Computed values

SevenNet-l3i5 (machine-learned potential) gives Ge$_{10}$Sn$_{3}$SiC$_{2}$ in No. 8 (+3.6% axial strain in the [010] direction) an E(ε) − E(0) of 4.281 meV atom⁻¹ and an axial stress under uniaxial loading (tensile positive) of 1.709 GPa. EAM (force field) predicts that Ti$_{2}$W$_{5}$ in No. 69 (under biaxial strain of -0.75% in the (001) plane) has an E(ε) − E(0) of 2.689 meV atom⁻¹ and an average in-plane stress (tensile positive) of -3.560 GPa. PET-OMat-S (machine-learned potential) gives RhCo$_{7}$ in No. 225 (under biaxial strain of +3% in the (001) plane) an E(ε) − E(0) of 11.85 meV atom⁻¹ and an average in-plane stress (tensile positive) of 5.191 GPa. DFT (PBEsol) predicts that ZrSiS in P4/nmm (-2% biaxial strain in the (110) plane) has an E(ε) − E(0) of 15.06 meV atom⁻¹ and an average in-plane stress (tensile positive) of -7.533 GPa. PET-MAD-S 1.6 (machine-learned potential) gives spinel TiS$_{2}$ (shear strain of +3.38% between the [001] and [110] directions) an E(ε) − E(0) of 2.873 meV atom⁻¹ and a σ$_{shear}$ of 1.385 GPa. DFT (PBEsol) predicts that Zr$_{3}$IrCoNiAl$_{3}$ in No. 174 ((0001) biaxial strain, ε$_{∥}$ = +3.6%, ε$_{⊥}$ = 0) (remark: doubtful) has an E(ε) − E(0) of 40.87 meV atom⁻¹. EAM (force field) gives TiCo$_{6}$Al$_{6}$ in No. 71 (under biaxial strain of -1% in the (001) plane) (remark: doubtful: it relaxed to a cell whose proportions differ from the given one's by over 8%) an E(ε) − E(0) of 1.172 meV atom⁻¹ and an average in-plane stress (tensile positive) of -1.303 GPa. EAM (force field) predicts that Ni$_{3}$Al$_{5}$ in No. 12 (under biaxial strain of -3% in the (001) plane) has an E(ε) − E(0) of 17.47 meV atom⁻¹ and an average in-plane stress (tensile positive) of -7.053 GPa. MACE-MPA-0 (machine-learned potential) predicts that Ba$_{3}$IrO$_{6}$ in No. 12 (under biaxial strain of -1.2% in the (010) plane) has an E(ε) − E(0) of 1.896 meV atom⁻¹ and an average in-plane stress (tensile positive) of -1.484 GPa. DFT (LDA) predicts that Ca2AuO2Cl in R-3m (-1% biaxial strain in the (0001) plane) has an E(ε) − E(0) of 1.521 meV atom⁻¹ and an average in-plane stress (tensile positive) of -1.391 GPa. MACE-MPA-0 (machine-learned potential) predicts that MoPSb in No. 36 (under biaxial strain of -1.6% in the (100) plane) has an E(ε) − E(0) of 6.809 meV atom⁻¹ and an average in-plane stress (tensile positive) of -4.040 GPa. PET-MAD-S 1.6 (machine-learned potential) gives La$_{2}$Cu$_{2}$O$_{5}$ in No. 55 (under biaxial strain of -1.6% in the (100) plane) an E(ε) − E(0) of 4.544 meV atom⁻¹ and an average in-plane stress (tensile positive) of -3.671 GPa. MACE-MPA-0 (machine-learned potential) gives L12 CrPd$_{3}$ (under biaxial strain of +0.8% in the (001) plane) an E(ε) − E(0) of 1.153 meV atom⁻¹ and an average in-plane stress (tensile positive) of 1.496 GPa. PET-MAD-S 1.6 (machine-learned potential) predicts that C49 ZrSi$_{2}$ (under biaxial strain of -1% in the (010) plane) has an E(ε) − E(0) of 2.963 meV atom⁻¹ and an average in-plane stress (tensile positive) of -2.879 GPa. DFT (r2SCAN) gives TaAsP in No. 13 (-0.8% axial strain in the [010] direction) an E(ε) − E(0) of 0.894 meV atom⁻¹ and an axial stress under uniaxial loading (tensile positive) of -2.032 GPa. PET-OMat-S (machine-learned potential) gives anatase (TiO$_{2}$) (under biaxial strain of +2% in the (001) plane) an E(ε) − E(0) of 8.163 meV atom⁻¹ and an average in-plane stress (tensile positive) of 5.397 GPa.